Simulation summary

Crystal & Case & Functional & Remark & Mean optical permittivity \\
\hline
tetragonal (P42/nmc) ZrO2 with Sr on 3.12% of the cation sites and compensating vacancies on 1.56% of the O sites & clamped to the polar phase's (001) plane at 0% biaxial strain, in its own lowest orientation, one quasi-random Zr31SrO63 cell & r²SCAN & not checked against measurements; the tetragonal cell is distorted, and is tetragonal only on average & 4.93 \\
tetragonal (P42/nmc) phase of HfO2 doped with Y on 6.25% of cation sites, with 1.56% of the O sites vacant for charge compensation & epitaxially strained to the (001) plane of the polar phase at -3% biaxial strain, in its own lowest-energy orientation, single Hf30Y2O63 SQS & r²SCAN & not checked against measurements & 4.69 \\